Simulation summary

DFT (r2SCAN) run on Ge diffusion in bulk fcc Au (remark: this method missed its lab check) finished: Em of the substitutional Ge–Au vacancy pair = 0.35 eV